First-principles data

At the DFT (r2SCAN) level, Ba3BiO (R-3m) shows an electronic DOS in a window of about ±0.4 eV centered on the Fermi energy of 0.537 states/eV per atom. At the HISS level, CaPt4Ge2 (P42/mnm) shows an electronic DOS in a window of about ±0.4 eV centered on the Fermi energy of 0.317 states/eV per atom. According to r2SCAN+SOC, substitutional gallium on the palladium site (Ga_Pd) in PdIn (Pm-3m) (1/16 substitution) has an electronic DOS in a window of about ±0.4 eV centered on the Fermi energy of 0.319 states/eV per atom. At the hybrid DFT (HSE06) level, substitutional zinc on the copper site (Zn_Cu) in Rh2CuSi (Fm-3m) (1/8 substitution) shows an electronic DOS in a window of about ±0.4 eV centered on the Fermi energy of 0.233 states/eV per atom. At the vdW-DF-C09 level, RhPtPdSn (Pmmm) shows an electronic DOS in a window of about ±0.4 eV centered on the Fermi energy of 0.797 states/eV per atom. According to DFT (r2SCAN), neutral interstitial hydrogen (H_i) in NbVCu2Ge4 (P4mm) (supercell of 32 atoms) has an electronic DOS in a window of about ±0.4 eV centered on the Fermi energy of 0.277 states/eV per atom. According to DFT (r2SCAN), a neutral Ba vacancy in Ba2Pt6BSb (R-3m) (30-atom cell) has an electronic DOS in a window of about ±0.4 eV centered on the Fermi energy of 0.429 states/eV per atom. At the OFR2 level, a neutral copper-on-manganese antisite defect (Cu_Mn) in LiCu3MnS4 (P-43m) (supercell of 36 atoms) (remark: doubtful: the average over energy may be far from the value at the Fermi level itself, and can even change the other way) shows an electronic DOS in a window of about ±0.4 eV centered on the Fermi energy of 0.552 states/eV per atom and a spin polarisation near the Fermi level of 45.29 %. At the DFT (LDA) level, a neutral scandium vacancy (V_Sc) (next to 2 Sb and 4 Te) in Sc5SbTe4 (I4/m) (supercell of 30 atoms) shows an electronic DOS in a window of about ±0.4 eV centered on the Fermi energy of 0.641 states/eV per atom. According to hybrid DFT (HSE06), substitutional gallium on the silicon site (Ga_Si) in YCuSi (Pmmm) (1/8 substitution) has an electronic DOS in a window of about ±0.4 eV centered on the Fermi energy of 0.369 states/eV per atom. At the r2SCAN+rVV10 level, Cu substituting for Cr in Hf2CrSi2 (P4/mbm) (1 in 6) shows an electronic DOS in a window of about ±0.4 eV centered on the Fermi energy of 0.439 states/eV per atom. At the DFT (r2SCAN) level, HfNb2WC4 (Cm) shows an electronic DOS in a window of about ±0.4 eV centered on the Fermi energy of 0.325 states/eV per atom, a Voigt–Reuss–Hill shear modulus of 210.8 GPa, a polycrystalline Young's modulus (Hill) of 515.9 GPa, a ν (Hill average) of 0.224, an aggregate compressional wave velocity VP of 7.339 km s⁻¹ and an isotropic aggregate VS of 4.380 km s⁻¹.